| Formula | Symmetry | Case | measured | Theory | Remark | Result |
|---|---|---|---|---|---|---|
| CoCrS2Br2 | P21/m, No. 11 | 2D form, 1 layer | - | HSE03 | - | conduction band minimum below the vacuum level 5.16 eV |
| MgPt3 | Cmmm, No. 65 | - | - | optB88-vdW | - | density of electronic states g(E) within roughly 0.4 eV on either side of the Fermi level 0.663 states/eV per atom |
| CdHg2S2Se | Cmc21, No. 36 | Te-on-S substitution (Te_S), 1 in 12 | - | r2SCAN+SOC | doubtful: it includes the strain energy of another functional's geometry | substitutional energy 0.38 eV |
| Cu2AlFeS4 | I-4, No. 82 | - | - | PET-OMat-S (machine-learned potential) | - | speed of sound (shear waves, polycrystal) 2.686 km/s; θ_D from the mean sound velocity 338.9 K |
| Rb4SSe | P4/mmm | - | - | MS0 | doubtful: it includes the strain energy of another functional's geometry | ΔE_f -1.17 eV/atom |
| MnPt3 | P63/mmc | (0001) surface, 9.0 Å film | - | HSE06 | doubtful | electron work function 5.11 eV |
| Mg2Cd2HgS5 | Cm, No. 8 | - | - | HSE06 | - | calculated smallest direct gap 2.321 eV; hole effective mass (harmonic mean over directions) 0.537 m_0 |
| ScCrO4 | I41/amd | - | - | HSE06 | doubtful | calculated bandgap energy 1.18 eV |
| Hf2Mo3Cr | R-3m, No. 166 | neutral missing Mo atom (v_Mo), 24-atom cell, from the pure elements | - | r2SCAN+rVV10 | - | ΔE_f 3.81 eV |
| Au5In3 | Cmcm, No. 63 | Pb-on-In substitution (Pb_In) (7-fold site), 1 in 12 | - | MS1 | doubtful: it includes the strain energy of another functional's geometry | substitutional energy 0.39 eV |
| rutile SnO2 | P42/mnm | (101) surface, 8.0 Å film | SnO2 (P42/mnm): electron affinity = 4.8 eV | TASK | - | conduction band minimum below the vacuum level 5.39 eV |
| GaAl3P4 | Pmm2, No. 25 | Zn-on-Al substitution (Zn_Al) (site 1 of 2), 1 in 12 | - | r2SCAN | - | calculated widest gap in the density of states around E_F 1.860 eV; calculated energy gap between occupied and unoccupied states 0.000 eV |